The (010) surface of Cd5SeTe4 (Imm2) (11.3 Å film) was studied in r2SCAN, where its E_vac − E_CBM equals 3.98 eV.

Within HSE12s+SOC, a (112̄0)-oriented surface of Ba₂AuN (R3̄m, rhombohedral) (film 10.0 angstroms in thickness) is found to have an E_vac − E_CBM of 2.08 eV.

Experiment gives CuInS2 (chalcopyrite, I-42d) an electron affinity of 4.04 eV. A (010)-oriented surface of CuInS₂ (Pnma, orthorhombic) (film 9.5 angstroms in thickness) was studied in BLYP, where its E_vac − E_CBM equals 4.36 eV.

A (112̄0)-oriented surface of KCuCl₂ (R3̄m, rhombohedral) (film 9.7 angstroms in thickness) was studied in PBEsol, where its E_vac − E_CBM equals 2.21 eV.

A (010)-oriented surface of Ge₃Se₂Te (P2₁/m, monoclinic) (film 6.1 angstroms in thickness) was studied in LDA, where its E_vac − E_CBM equals 4.51 eV.

Within HSE12s, a (010)-oriented surface of Al₅P₂As₂Sb (Cm, monoclinic) (film 4.0 angstroms in thickness) is found to have an E_vac − E_CBM of 3.58 eV.

Within HSE06, a (100)-oriented surface of Rb₂PBr₅ (I4mm, tetragonal) (film 19.3 angstroms in thickness) is found to have an E_vac − E_CBM of 3.16 eV.

Within r2SCAN, the (010) surface of SrCaHgP2 (Cmc21) (8.3 Å film) is found to have an E_vac − E_CBM of 1.86 eV.

The (11-20) surface of ZnAlAsS (R3m) (7.8 Å film) was studied in N12, where its E_vac − E_CBM equals 3.31 eV.

Within r²SCAN+D3(BJ), the (10-11) surface of geikielite (MgTiO3) (R-3) (16.7 Å film) is found to have an E_vac − E_CBM of 2.68 eV.

Within r2SCAN, a (112̄0)-oriented surface of SrHOI (P6₃mc, hexagonal) (film 10.5 angstroms in thickness) is found to have an E_vac − E_CBM of 1.59 eV.

Within HISS, the (11-20) surface of BaSrTe2 (R3m) (11.7 Å film) is found to have an E_vac − E_CBM of 1.97 eV.

Within SCAN, a (100)-oriented surface of K₂HOBr (P2₁/m, monoclinic) (film 19.0 angstroms in thickness) is found to have an E_vac − E_CBM of 0.71 eV.

A (100)-oriented surface of ordered Mg₀.₅Zn₀.₅O (P4̄m2, tetragonal) (film 4.9 angstroms in thickness) was studied in HISS, where its E_vac − E_CBM equals 2.69 eV.

Within HSE03, a (010)-oriented surface of ScInGa₂N₄ (C2/m, monoclinic) (film 6.3 angstroms in thickness) is found to have an E_vac − E_CBM of 3.79 eV.

In experiments on CdSe (P63mc), the electron affinity is 4.95 eV (approximate value). Within r2SCAN, a (100)-oriented surface of CdSe (P4₂/mnm, tetragonal) (film 11.1 angstroms in thickness) is found to have an E_vac − E_CBM of 4.39 eV.